Computed values

A (100)-oriented surface of ordered CdSe0.5Te0.5 [P4/nmm] (6.3 Å thick layer) was studied in GGA-PBEsol, where its surface energy per unit area equals 0.55 J m-2.
The (110) surface of NiCu3 [Pmmm] (4.1 Å film) was studied in GGA-PBE (remark: doubtful: it includes the strain energy of another functional's geometry), where its surface energy per unit area equals 1.89 J m-2.
The (010) surface of CoWP [Pnma] (5.6 Å film) was studied in GGA-PBE, where its surface energy per unit area equals 2.45 J m-2.
A (10-10)-oriented surface of CuZn [R-3m] (3.8 Å thick layer) was studied in SevenNet-l3i5 (machine-learned potential), where its surface energy per unit area equals 1.09 J m-2.
A (001)-oriented surface of CoPt [Pmma] (13.7 Å thick layer) was studied in AM05 (remark: doubtful: it includes the strain energy of another functional's geometry), where its surface energy per unit area equals 2.31 J m-2.
Within LDA, the (0001) surface of alpha-B [R-3m] (12.5 Å film) (remark: doubtful: it includes the strain energy of another functional's geometry) is found to have a surface energy per unit area of 4.13 J m-2.
The (110) surface of BeCo2Si [Fm-3m] (5.6 Å film) was studied in MACE-MPA-0 (machine-learned potential), where its surface energy per unit area equals 2.20 J m-2.
A (110)-oriented surface of B2 AgCd (7.0 Å thick layer) was studied in r2SCAN+D3(BJ) (remark: doubtful: it includes the strain energy of another functional's geometry), where its surface energy per unit area equals 1.07 J m-2.